Computed values

Formula, Space group, Case, Method, Remark, E_f [eV]
VMoC, P3m1, "neutral Mo vacancy, 27-atom simulation cell, with respect to the elemental phases", LDA, doubtful: it includes the strain energy of another functional's geometry, 4.2